Simulation summary

DFT (r2SCAN) run on amorphous In-Ga oxide (In:Ga = 1:2), O atom (bonded to 2 In and 2 Ga at 1.96 to 2.26 Å), defect-free, quenched sample 3 (remark: such values missed their lab check; a learned potential made the glass) finished: electric quadrupole coupling constant C_Q of the O-17 nucleus = 3.97 MHz, quadrupole asymmetry parameter η = 0.72
LAK on r2SCAN geometries run on amorphous indium zinc oxide with an atomic In:Zn ratio of 2:1, O atom (bonded to 2 In and 2 Zn; 2.72 Å from the defect) at an O vacancy holding one H (charge -1; as H on metal; the missing O was bonded to 4 In; nearest metals In at 2.0 Å, In at 2.2 Å, In at 2.3 Å, In at 2.6 Å and Zn at 3.5 Å) (remark: such values missed their lab check; a learned potential made the glass; it may ionize in a larger cell; metals trap two of the electrons, and in HSE06 such forms are almost never as stable as charge +1) finished: electric quadrupole coupling constant C_Q of the O-17 nucleus = 3.65 MHz
DFT (r2SCAN) run on amorphous indium gallium oxide with an atomic In:Ga ratio of 1:5, O atom (bonded to 1 In and 2 Ga; 2.67 Å from the defect) at an O vacancy (charge 0; the missing O was bonded to 3 Ga; nearest metals Ga at 1.9 Å, Ga at 2.2 Å, Ga at 2.4 Å, Ga at 2.6 Å and Ga at 3.9 Å) (remark: such values missed their lab check; a learned potential made the glass) finished: electric quadrupole coupling constant C_Q of the O-17 nucleus = 1.88 MHz, quadrupole asymmetry parameter η = 0.84
DFT (r2SCAN) run on amorphous gallium zinc oxide with an atomic Ga:Zn ratio of 1:5, O atom (bonded to 4 Zn; 3.00 Å from the defect) at interstitial H (charge -1; as H on metal; nearest metals Zn at 1.7 Å, Zn at 1.8 Å, Zn at 2.8 Å, Zn at 3.3 Å and Zn at 3.4 Å) (remark: such values missed their lab check; a learned potential made the glass; usually not the lowest form at this charge) finished: electric quadrupole coupling constant C_Q of the O-17 nucleus = 2.57 MHz, quadrupole asymmetry parameter η = 0.84
HSE06 on r2SCAN geometries run on amorphous In-Ga-Zn oxide (In:Ga:Zn = 1:4:1), O atom (bonded to 2 In and 2 Ga at 1.89 to 2.55 Å), defect-free, quenched sample 3 (remark: such values missed their lab check; a learned potential made the glass) finished: electric quadrupole coupling constant C_Q of the O-17 nucleus = -3.31 MHz
DFT (r2SCAN) run on amorphous indium gallium oxide with an atomic In:Ga ratio of 3:1, O atom (bonded to 3 In and 1 Ga; 2.90 Å from the defect) at interstitial H (charge -1; as a hydroxyl; nearest metals Ga at 2.3 Å, Ga at 2.4 Å, In at 2.8 Å, In at 3.0 Å and In at 3.1 Å) (remark: such values missed their lab check; a learned potential made the glass; it may ionize in a larger cell; metals trap two of the electrons, and in HSE06 such forms are almost never as stable as charge +1) finished: electric quadrupole coupling constant C_Q of the O-17 nucleus = 2.38 MHz, quadrupole asymmetry parameter η = 0.45
HSE06 on r2SCAN geometries run on amorphous indium zinc oxide with an atomic In:Zn ratio of 5:1, O atom (bonded to 2 In and 2 Zn; 3.72 Å from the defect) at an O vacancy holding two H (charge +2; as one H on metal and a hydroxyl; the missing O was bonded to 3 In; nearest metals In at 2.0 Å, In at 2.1 Å, In at 2.3 Å, Zn at 3.4 Å and In at 3.6 Å) (remark: such values missed their lab check; a learned potential made the glass) finished: electric quadrupole coupling constant C_Q of the O-17 nucleus = -1.59 MHz
LAK on r2SCAN geometries run on amorphous indium zinc oxide with an atomic In:Zn ratio of 1:1, O atom (bonded to 4 In; 2.61 Å from the defect) at interstitial H (charge +1; as a hydroxyl; nearest metals Zn at 2.5 Å, Zn at 2.6 Å, Zn at 2.6 Å, In at 2.6 Å and In at 2.8 Å) (remark: such values missed their lab check; a learned potential made the glass) finished: electric quadrupole coupling constant C_Q of the O-17 nucleus = 2.28 MHz
HSE06 on r2SCAN geometries run on amorphous InGaZnO_x (In/Ga/Zn molar ratio 3/1/2), O atom (bonded to 3 In and 1 Zn; 3.54 Å from the defect) at interstitial H (charge +1; as a hydroxyl; nearest metals In at 2.5 Å, Ga at 2.5 Å, In at 2.6 Å, In at 2.7 Å and Zn at 2.8 Å) (remark: such values missed their lab check; a learned potential made the glass) finished: electric quadrupole coupling constant C_Q of the O-17 nucleus = -2.69 MHz
DFT (r2SCAN) run on amorphous InGaZnO_x (In/Ga/Zn molar ratio 1/3/6), O atom (bonded to 2 Ga and 1 Zn; 3.78 Å from the defect) at an O vacancy holding one H (charge +1; as H on metal; the missing O was bonded to 1 In, 1 Ga and 2 Zn; nearest metals Zn at 1.9 Å, Zn at 2.0 Å, Ga at 2.4 Å, In at 2.4 Å and Zn at 2.9 Å) (remark: such values missed their lab check; a learned potential made the glass) finished: electric quadrupole coupling constant C_Q of the O-17 nucleus = 5.71 MHz, quadrupole asymmetry parameter η = 0.70
DFT (r2SCAN) run on amorphous gallium zinc oxide with an atomic Ga:Zn ratio of 5:1, O atom (bonded to 3 Ga; 3.34 Å from the defect) at interstitial H (charge +1; as a hydroxyl; nearest metals Ga at 2.4 Å, Zn at 2.5 Å, Zn at 2.5 Å, Ga at 2.6 Å and Ga at 2.8 Å) (remark: such values missed their lab check; a learned potential made the glass) finished: electric quadrupole coupling constant C_Q of the O-17 nucleus = 3.39 MHz, quadrupole asymmetry parameter η = 0.51
DFT (r2SCAN) run on InGaZnO₄ (amorphous, low density, 4.75 g/cm³), O atom (bonded to 2 Ga and 1 Zn; 1.80 Å from the defect) at an O vacancy (charge +2; the missing O was bonded to 2 Ga and 2 Zn; nearest metals Ga at 1.7 Å, Zn at 2.1 Å, Ga at 2.5 Å, Zn at 2.7 Å and Ga at 3.1 Å) (remark: such values missed their lab check; a learned potential made the glass; includes a lasting rearrangement of the glass) finished: electric quadrupole coupling constant C_Q of the O-17 nucleus = 4.67 MHz, quadrupole asymmetry parameter η = 0.84